Simulation summary

Formula	System	Functional	Remark	Adsorption energy for molecular (undissociated) adsorption, negative if favorable [eV]
clean TiN(100)	H2O adsorbed on a full inhibitor layer of butanal (bound by butanal → C4H7O* + ½ H2; 5.6 per nm²), surface cell area 1.78 nm²	optB88-vdW//r2SCAN+rVV10	r2SCAN+rVV10 missed its lab check on layers' densities and losses; includes a rearrangement of the surface	-1.09
clean W(110)	tetrakis(dimethylamido)zirconium adsorbed on a full inhibitor layer of butanethiol (bound by BuSH → C4H9S* + ½ H2; 6.1 per nm²), less one molecule per cell,, surface cell area 1.48 nm²	optB88-vdW//r2SCAN+rVV10	not checked against measurements; the reference layer relaxed to a lower form	-0.90
OH-terminated amorphous HfO₂ (6.7 OH nm⁻²)	Hf(NO3)4 adsorbed on a full inhibitor layer of acetic acid (bound by AcOH + OH* → C2H3O2* + H2O; 6.7 per nm²), less one molecule per cell,, surface cell area 1.19 nm²	rev-vdW-DF2//r2SCAN+rVV10	not checked against measurements; includes a rearrangement of the surface; one patch of a glass that a learned potential made	-1.36
OH-terminated amorphous SiO₂ (4.1 OH nm⁻²)	tetrakis(dimethylamido)hafnium adsorbed on a full inhibitor layer of (dimethylamino)dimethyl(octyl)silane (bound by SiMe2(nOct)(NMe2) + H* → SiC10H23* + C2H7N; 2.8 per nm²), less one molecule per cell,, surface cell area 1.45 nm²	rev-vdW-DF2//r2SCAN+rVV10	not checked against measurements; a better pose may have been missed; one patch of a glass that a learned potential made; the reference layer relaxed to a lower form; the slab has a lower form	-0.76
clean Ru(0001)	Co(CO)3(NO) adsorbed on a full inhibitor layer of (dimethylamino)trimethylsilane (bound by SiMe3(NMe2) → SiC5H14N* + ½ H2; 1.9 per nm²), less one molecule per cell,, surface cell area 1.57 nm²	r2SCAN+rVV10	not checked against measurements	-3.84
clean Cu(111)	dicobalt hexacarbonyl tert-butylacetylene adsorbed on a full inhibitor layer of aniline (bound by aniline → C6H6N* + ½ H2; 5.4 per nm²), surface cell area 1.48 nm²	rev-vdW-DF2//r2SCAN+rVV10	not checked against measurements	-0.59